DFT results

## PtRh₂W (I4/mmm)
r2SCAN meta-GGA results
unscreened free-electron (Drude) plasma energy: 5.09 eV
lowest bare plasma energy over all polarisations: 4.82 eV
solar absorptance of an opaque sample: 35 %
daylight transmittance of a 10 nm film: 9 %
width of the hyperbolic region: 0.00 eV
mean imaginary dielectric constant ε₂ due to interband transitions at wavelengths of 800 to 2500 nm: 49

## Pd₁₄ZrSc (P4/mmm)
r2SCAN meta-GGA results
unscreened free-electron (Drude) plasma energy: 3.92 eV
lowest bare plasma energy over all polarisations: 3.60 eV
lowest plasmon energy ħω_pl: 8.54 eV
solar absorptance of an opaque sample: 37 %
daylight transmittance of a 10 nm film: 17 %
width of the hyperbolic region: 0.00 eV

## Al₂Hf₅C₃ (R-3m)
r2SCAN meta-GGA results
unscreened free-electron (Drude) plasma energy: 3.86 eV
lowest bare plasma energy over all polarisations: 1.81 eV
lowest plasmon energy ħω_pl: 17.88 eV
solar absorptance of an opaque sample: 49 %
daylight transmittance of a 10 nm film: 32 %
width of the hyperbolic region: 0.00 eV

## AgLa₂O₄ (I4/mmm)
r2SCAN meta-GGA results
unscreened free-electron (Drude) plasma energy: 3.39 eV
lowest bare plasma energy over all polarisations: 0.05 eV
lowest plasmon energy ħω_pl: 1.79 eV
onset of interband transitions: 3.62 eV
energy width of the transparent range above the plasmon: 1.83 eV
solar absorptance of an opaque sample: 64 %

## IrRhCe₂ (P2₁/m)
r2SCAN meta-GGA results
unscreened free-electron (Drude) plasma energy: 3.55 eV
lowest bare plasma energy over all polarisations: 3.26 eV
lowest plasmon energy ħω_pl: 12.56 eV
solar absorptance of an opaque sample: 42 %
daylight transmittance of a 10 nm film: 14 %
width of the hyperbolic region: 0.00 eV

## CuRh₄Ca₂Sb₃ (P-4m2)
r2SCAN meta-GGA results
unscreened free-electron (Drude) plasma energy: 3.68 eV
lowest bare plasma energy over all polarisations: 3.42 eV
lowest plasmon energy ħω_pl: 14.31 eV
localised surface plasmon Q factor (−ε1/ε2) for 633 nm light: 0.26
solar absorptance of an opaque sample: 42 %
daylight transmittance of a 10 nm film: 32 %

## 1T-vanadium diselenide (P-3m1)
r2SCAN+rVV10 results
unscreened free-electron (Drude) plasma energy: 1.60 eV
lowest bare plasma energy over all polarisations: 0.43 eV
lowest plasmon energy ħω_pl: 6.99 eV
solar absorptance of an opaque sample: 57 %
daylight transmittance of a 10 nm film: 38 %
width of the hyperbolic region: 0.00 eV

## Pt₂B (P2₁/c)
r2SCAN meta-GGA results
unscreened free-electron (Drude) plasma energy: 5.85 eV
lowest bare plasma energy over all polarisations: 5.52 eV
localised surface plasmon Q factor (−ε1/ε2) for 633 nm light: 0.31
solar absorptance of an opaque sample: 38 %
daylight transmittance of a 10 nm film: 28 %
width of the hyperbolic region: 0.00 eV

## PtRhRu₂ (Pmma)
r2SCAN meta-GGA results
unscreened free-electron (Drude) plasma energy: 7.85 eV
lowest bare plasma energy over all polarisations: 6.67 eV
lowest plasmon energy ħω_pl: 9.27 eV
localised surface plasmon Q factor (−ε1/ε2) for 633 nm light: 0.92
solar absorptance of an opaque sample: 19 %
daylight transmittance of a 10 nm film: 9 %

## Zn₃Mg₃Ca₂Ge₃ (P-62m)
r2SCAN meta-GGA results
unscreened free-electron (Drude) plasma energy: 2.77 eV
lowest bare plasma energy over all polarisations: 2.14 eV
lowest plasmon energy ħω_pl: 13.03 eV
solar absorptance of an opaque sample: 53 %
daylight transmittance of a 10 nm film: 22 %
width of the hyperbolic region: 0.00 eV

## In₄Y₃La₄ (Immm)
r2SCAN meta-GGA results
unscreened free-electron (Drude) plasma energy: 2.72 eV
lowest bare plasma energy over all polarisations: 1.44 eV
lowest plasmon energy ħω_pl: 11.55 eV
localised surface plasmon Q factor (−ε1/ε2) for 633 nm light: 0.16
solar absorptance of an opaque sample: 41 %
daylight transmittance of a 10 nm film: 26 %

## Zn₈MgSr₃ (R3m)
r2SCAN meta-GGA results
unscreened free-electron (Drude) plasma energy: 4.35 eV
lowest bare plasma energy over all polarisations: 4.07 eV
lowest plasmon energy ħω_pl: 10.75 eV
localised surface plasmon Q factor (−ε1/ε2) for 633 nm light: 0.97
solar absorptance of an opaque sample: 25 %
daylight transmittance of a 10 nm film: 23 %

## Y₄GeBi₂Se (P2/m)
r2SCAN+rVV10 results
unscreened free-electron (Drude) plasma energy: 2.03 eV
lowest bare plasma energy over all polarisations: 1.86 eV
lowest plasmon energy ħω_pl: 15.47 eV
solar absorptance of an opaque sample: 60 %
daylight transmittance of a 10 nm film: 40 %
width of the hyperbolic region: 0.00 eV

## RhNiSc₃ (P2₁/m)
r2SCAN meta-GGA results
unscreened free-electron (Drude) plasma energy: 2.50 eV
lowest bare plasma energy over all polarisations: 1.83 eV
lowest plasmon energy ħω_pl: 11.94 eV
localised surface plasmon Q factor (−ε1/ε2) for 633 nm light: 0.04
solar absorptance of an opaque sample: 44 %
daylight transmittance of a 10 nm film: 26 %

## Al₂PtZr (Pnma)
r2SCAN meta-GGA results
unscreened free-electron (Drude) plasma energy: 1.71 eV
lowest bare plasma energy over all polarisations: 1.31 eV
lowest plasmon energy ħω_pl: 17.80 eV
solar absorptance of an opaque sample: 45 %
daylight transmittance of a 10 nm film: 18 %
width of the hyperbolic region: 0.00 eV

## GaPt₂SrSi (P4/nmm)
r2SCAN meta-GGA results
unscreened free-electron (Drude) plasma energy: 4.32 eV
lowest bare plasma energy over all polarisations: 3.13 eV
lowest plasmon energy ħω_pl: 12.73 eV
localised surface plasmon Q factor (−ε1/ε2) for 633 nm light: 0.69
solar absorptance of an opaque sample: 34 %
daylight transmittance of a 10 nm film: 32 %

## GdRb₂F₆ (P-62m)
r2SCAN meta-GGA results
unscreened free-electron (Drude) plasma energy: 0.71 eV
lowest bare plasma energy over all polarisations: 0.31 eV
lowest plasmon energy ħω_pl: 0.89 eV
energy width of the transparent range above the plasmon: 0.01 eV
solar absorptance of an opaque sample: 89 %
daylight transmittance of a 10 nm film: 99 %

## GaNi₂Mg (P4/mmm)
r2SCAN meta-GGA results
unscreened free-electron (Drude) plasma energy: 6.48 eV
lowest bare plasma energy over all polarisations: 6.10 eV
lowest plasmon energy ħω_pl: 15.82 eV
localised surface plasmon Q factor (−ε1/ε2) for 633 nm light: 0.26
solar absorptance of an opaque sample: 40 %
daylight transmittance of a 10 nm film: 40 %

## La2CuN2F2 (I4/mmm)
r2SCAN meta-GGA results
unscreened free-electron (Drude) plasma energy: 3.45 eV
lowest bare plasma energy over all polarisations: 0.01 eV
lowest plasmon energy ħω_pl: 11.45 eV
onset of interband transitions: 0.99 eV
solar absorptance of an opaque sample: 67 %
daylight transmittance of a 10 nm film: 85 %

## full-Heusler InHfPd₂
r2SCAN meta-GGA results
unscreened free-electron (Drude) plasma energy: 4.59 eV
lowest plasmon energy ħω_pl: 13.08 eV
localised surface plasmon Q factor (−ε1/ε2) for 633 nm light: 0.41
solar absorptance of an opaque sample: 44 %
daylight transmittance of a 10 nm film: 49 %
mean imaginary dielectric constant ε₂ due to interband transitions at wavelengths of 800 to 2500 nm: 32

## Ga₃Au₂MgCa₂ (Cm)
r2SCAN meta-GGA results
unscreened free-electron (Drude) plasma energy: 4.33 eV
lowest bare plasma energy over all polarisations: 3.73 eV
lowest plasmon energy ħω_pl: 12.38 eV
localised surface plasmon Q factor (−ε1/ε2) for 633 nm light: 0.11
solar absorptance of an opaque sample: 39 %
daylight transmittance of a 10 nm film: 23 %

## AlAu₈Cu₂ (C2/m)
r2SCAN meta-GGA results
unscreened free-electron (Drude) plasma energy: 7.28 eV
lowest bare plasma energy over all polarisations: 6.93 eV
localised surface plasmon Q factor (−ε1/ε2) for 633 nm light: 1.8
solar absorptance of an opaque sample: 23 %
daylight transmittance of a 10 nm film: 45 %
width of the hyperbolic region: 0.00 eV

## Ti₁₀Sb₆P (P-31m)
r2SCAN meta-GGA results
unscreened free-electron (Drude) plasma energy: 2.00 eV
lowest plasmon energy ħω_pl: 18.09 eV
solar absorptance of an opaque sample: 46 %
daylight transmittance of a 10 nm film: 31 %
width of the hyperbolic region: 0.00 eV
mean imaginary dielectric constant ε₂ due to interband transitions at wavelengths of 800 to 2500 nm: 41

## Ba5Al5Ge (P-6m2)
r2SCAN meta-GGA results
unscreened free-electron (Drude) plasma energy: 2.18 eV
lowest bare plasma energy over all polarisations: 1.95 eV
lowest plasmon energy ħω_pl: 9.74 eV
solar absorptance of an opaque sample: 49 %
daylight transmittance of a 10 nm film: 27 %
width of the hyperbolic region: 0.00 eV